DFT results

Compound	Symmetry	Case	Functional	Result
ordered GeTe₀.₅Se₀.₅	P4/mmm	+1% uniaxial strain along [110]	SCAN+rVV10	energy relative to the unstrained cell 1.041 meV/atom; uniaxial stress, positive in tension 1.741 GPa
Ru2Mo2Si3Ge	P4mm	-	DFT-HSE06	volume 13 Å³/atom